Computed values

With r²SCAN, we obtain for a S atom occupying a N lattice site (S<sub>N</sub>) (next to 1 Ge and 3 Si) in GeSi<sub>2</sub>N<sub>4</sub> in Imma (substituted fraction x = 1/16) a lattice constant a of 5.664 Å, a lattice constant b of 5.681 Å, a lattice constant c of 8.057 Å, a mean distance from the doped site to its 4 nearest neighbours of 2.213 Å and a change in volume per atom of 5.273 %.